Calculated properties

BaSr₂Cu₂Sc₂O₅S₂ in I4/mmm, tetragonal by r²SCAN => enthalpy of formation -2.68 eV atom⁻¹
MnTi₃N₄ in I4/mmm, tetragonal by r²SCAN => enthalpy of formation -1.59 eV atom⁻¹
Be₅Zn₇P₈ in P-4m2, tetragonal by r²SCAN => enthalpy of formation -0.26 eV atom⁻¹
Ti₂WB₂ in Cmmm, orthorhombic by r²SCAN => enthalpy of formation -0.66 eV atom⁻¹
V₂Be₃Si in P6₃/mmc, hexagonal by r²SCAN => enthalpy of formation -0.46 eV atom⁻¹
CaLuThB₃N₆ in P-1, triclinic by r²SCAN => enthalpy of formation -1.56 eV atom⁻¹
TiTa₂GeC₂ in P6₃mc, hexagonal by r²SCAN => enthalpy of formation -0.72 eV atom⁻¹
Hf3InC2 in P63/mmc by r²SCAN => enthalpy of formation -0.94 eV atom⁻¹